DFT results

With r²SCAN+rVV10, we obtain for 1,3-dimethylimidazol-2-ylidene adsorbed on hydroxylated α-Al2O3(0001), with 15.3 bridging OH per nm² (coverage 0.73 per nm², intact) a smallest interatomic distance between non-bonded adsorbate C and surface H atoms of 1.82 Å.
Calculations on AlMe2(OiPr) adsorbed on TiN(111), with a full layer of O in the places of the next N, and H on one O in three (coverage 1.08 per nm², intact) with r²SCAN+rVV10 (remark: an idealized termination; at best metastable, as a reacted form is lower in r2SCAN+rVV10) yield a smallest interatomic distance between non-bonded adsorbate C and surface H atoms of 2.16 Å.
With r²SCAN+rVV10, we obtain for acetylacetone (enol) adsorbed on α-cristobalite SiO2(101) with 4.9 Si-CH3 per nm² (coverage 0.61 per nm², intact) (remark: at best metastable, as a reacted form is lower in r2SCAN+rVV10) a smallest interatomic distance between non-bonded adsorbate C and surface H atoms of 2.58 Å and a largest O-H bond length change, adsorbed minus free molecule of -0.012 Å.
Calculations on pyrrole adsorbed on diamond(100)-(2×1), with one H on each dimer atom (coverage 0.99 per nm², intact) with r²SCAN+rVV10 yield a smallest interatomic distance between non-bonded adsorbate C and surface H atoms of 2.69 Å.
Calculations on octafluorocyclobutane adsorbed on Si(100)-(2×1), with one H on each dimer atom (coverage 0.85 per nm², intact) with r²SCAN+rVV10 yield a smallest interatomic distance between non-bonded adsorbate C and surface H atoms of 2.73 Å.
With r²SCAN+rVV10, we obtain for CF$_2$ at the OH-terminated 4H-SiC(0001) surface, one OH per topmost Si (coverage 1.02 per nm², intact) (remark: an idealized termination; at best metastable, as a reacted form is lower in r2SCAN+rVV10) a smallest interatomic distance between non-bonded adsorbate C and surface H atoms of 1.84 Å and a largest C-F bond length change, adsorbed minus free molecule of -0.002 Å.
With r²SCAN+rVV10, we obtain for aniline adsorbed on θ-TaN(0001), with a full layer of NH in the places of the next N (coverage 1.12 per nm², intact) (remark: an idealized termination) a smallest interatomic distance between non-bonded adsorbate C and surface H atoms of 2.63 Å.